Q: What does OFR2 give for Sr4Pb4S4TeSe3 (space group R3m)?
A: The electron effective mass is 0.26 m_e.

Q: What does PBEsol give for Cd3Hg2S3Te2 (space group Cm, No. 8)?
A: The calculated E_gap is 0.00 eV.

Q: What does PBEsol give for Ge substituting for Si (site 2 of 2) in BaSi2 (space group C2/m) (1 in 16) (remark: doubtful: the average over energy may be far from the value at the Fermi level itself, and can even change the other way)?
A: The density of states within about 0.4 eV of the Fermi energy is 0.417 states/eV per atom.

Q: What does OFR2 give for In2Zn4Zr3 (space group C2/m, No. 12) (remark: doubtful: it includes the strain energy of another functional's geometry)?
A: The formation energy from the elements is -0.33 eV atom⁻¹.